Calculated properties

We ran RPBE against the same mixture relaxed again on Al$_{2}$Sc$_{6}$N [Fm$\bar{3}$m] (compare: mixture) and found that its RPBE formation energy with respect to the mixture of competing phases is 36 meV atom⁻¹.